Calculated properties

ωB97M(2)//PBE0-D3(BJ) predicts that the gas-phase reaction SiH2Me2 → SiHMe + CH4 (remark: the same calculation in ωB97M-V missed its lab check) has a Δ‡H at 298 K (one step) of 316.1 kJ mol⁻¹.